At the r2SCAN+rVV10 level, the reaction AlMe3 → AlMe2* + Me* (dissociative adsorption) on bare Ni(111) (0.83 nm² cell) shows a Bader charge of the reacting Ni atom at the transition state of -0.12 e, a Bader charge of the reacting Al atom at the transition state of 2.28 e and a Bader charge of the reacting C atom at the transition state of -0.49 e.